With HISS, we obtain for an N vacancy near the interface of Si3N4 on the polar faces of GaN (1.4 Å from the Si3N4/Ga-face GaN(0001) interface (interface 1), on the GaN side) (remark: one site in one model; a lower state of another sort isn't counted; the same calculation in HSE06 missed its lab check) a trap energy ET − EV for the 0/-1 transition, with respect to the GaN valence band of 3.72 eV.